Cu on the Ni site at the (111) twin boundary in MnP-type NiSi, Ni substitutional site, 1.3 Å off the boundary plane, 1 solute/1.14 nm²; DFT (r2SCAN) (remark: not checked against measurements); energy change on moving the solute from a substitutional site in bulk NiSi to the segregation site: -0.29 eV
Al_Si at the coincidence interface of Pnma NiSi(010) and WC-type TaN(0001) terminated by Ta, solute at the most open of the Si sites, 1.42 nm² of interface per solute, matching 5:19 surface unit cells, rotated 7.4°, TaN at 3.5% and -3% strain; DFT (r2SCAN) (remark: not checked against measurements; an idealized interface, with no sites tried inside the TaN); energy change on moving the solute from a substitutional site in bulk NiSi to the segregation site: -0.16 eV